DFT results

* Li5ON (R-3m): r2SCAN meta-GGA theoretical density 1.85 g/cm³, decomposition energy ΔE_d (compound minus competing phases) 28 meV atom⁻¹, cohesion energy 3.29 eV per atom
* lanthanum titanium phosphide (La3TiP5) (P6_3/mcm): r2SCAN meta-GGA theoretical density 5.31 g/cm³, decomposition energy ΔE_d (compound minus competing phases) 89 meV atom⁻¹, cohesion energy 5.15 eV per atom, Fermi-level density of states 0.24 per eV per atom
* cobalt rhodium selenide (CoRh2Se4) (C2/m): r2SCAN meta-GGA theoretical density 7.41 g/cm³, cohesion energy 4.11 eV per atom
* RhTeBr (P3m1): DFT (PBE) theoretical density 5.83 g/cm³, decomposition energy ΔE_d (compound minus competing phases) 8 meV atom⁻¹, cohesion energy 3.61 eV per atom
* sodium gallium hydride (NaGaH4) (I-4): r2SCAN meta-GGA theoretical density 1.94 g/cm³, decomposition energy ΔE_d (compound minus competing phases) 28 meV atom⁻¹, cohesion energy 2.35 eV per atom
* barium lanthanum copper telluride (Ba2LaCuTe4) (I-42d): DFT (PBE) theoretical density 6.14 g/cm³, decomposition energy ΔE_d (compound minus competing phases) 74 meV atom⁻¹, cohesion energy 4.02 eV per atom
* CaFeO3 (Pnma): r2SCAN+U theoretical density 4.46 g/cm³, Fermi-level density of states 0.06 per eV per atom
* SiI2Br (C2/m): r2SCAN+D4 theoretical density 3.74 g/cm³, decomposition energy ΔE_d (compound minus competing phases) 6 meV atom⁻¹